Q: What does optB88-vdW give for HfTaSiGe (space group P21/m)?
A: The electronic density of states near the Fermi level (within about 0.2 eV) is 0.447 states/eV per atom.

Task: estimate the HSE06 hybrid DFT result for tetragonal CGe2Mn2Zr2 (space group I4/mmm, tetragonal).
Answer: electronic density of states near the Fermi level (within about 0.2 eV) 0.305 states/eV per atom, spin polarization ratio near the Fermi energy 1.24 % and largest local magnetic moment (spin contribution) 3.058 μ_B